Computed values

Zr2N (space group P-3m1) / r2SCAN meta-GGA / cell length a: 3.288 angstrom / lattice constant c: 5.259 angstrom